DFT results

Ni₄Ti₃ (R3̄, #148), lanthanum incorporated on the titanium sublattice (La_Ti), site fraction 1/12
functional: HSE
electronic density of states near the Fermi level (within about 0.4 eV): 0.481 states/eV per atom

SrCoGa5 (P4/mmm)
functional: LDA
electronic density of states near the Fermi level (within about 0.4 eV): 0.437 states/eV per atom

NiPd₃Si₄ (Pm, #6), neutral nickel antisite on the palladium site (Ni_Pd) (site 3 of 3), calculated in a cell of 32 atoms
functional: r2SCAN+rVV10
electronic density of states near the Fermi level (within about 0.4 eV): 0.289 states/eV per atom

Nb6MoSn (Pm-3), neutral Nb-on-Mo antisite, 32-atom cell
functional: r2SCAN+D3(BJ)
electronic density of states near the Fermi level (within about 0.4 eV): 0.704 states/eV per atom

SrCaAuAl (Amm2), neutral Ca vacancy, 24-atom cell
functional: LDA
electronic density of states near the Fermi level (within about 0.4 eV): 0.745 states/eV per atom

MnBa₂O₄ (I4/mmm, #139)
functional: GGA-PBEsol
remark: not the ground state
electronic density of states near the Fermi level (within about 0.4 eV): 0.227 states/eV per atom
spin polarisation of the electronic states near the Fermi level: 93.65 %
largest on-site spin moment: 2.476 μB

arsenic(II) sulfide (C2/m, #12), bromine incorporated on the sulfur sublattice (Br_S), site fraction 1/24
functional: rVV10
electronic density of states near the Fermi level (within about 0.4 eV): 0.174 states/eV per atom

RuRbCsCl₄Br₂ (I4̄m2, #119)
functional: rMS-RPBEl
electronic density of states near the Fermi level (within about 0.4 eV): 0.370 states/eV per atom
spin polarisation of the electronic states near the Fermi level: -98.70 %
largest on-site spin moment: 1.497 μB

Sn₅AlMn₆Zr (P6̄m2, #187)
functional: r²SCAN
electronic density of states near the Fermi level (within about 0.4 eV): 0.503 states/eV per atom
spin polarisation of the electronic states near the Fermi level: -18.00 %
largest on-site spin moment: 2.631 μB

Th3P4-type La₃Se₄, phosphorus incorporated on the selenium sublattice (P_Se), doped with 12.5% phosphorus
functional: GGA-PBEsol
electronic density of states near the Fermi level (within about 0.4 eV): 0.554 states/eV per atom

infinite-layer CuSrO₂ (P4/mmm, #123)
functional: GGA-PBEsol
electronic density of states near the Fermi level (within about 0.4 eV): 0.210 states/eV per atom

TaTiMg (P4/nmm, #129), aluminum incorporated on the magnesium sublattice (Al_Mg), doped with 5.56% aluminum
functional: GGA-PBEsol
electronic density of states near the Fermi level (within about 0.4 eV): 0.986 states/eV per atom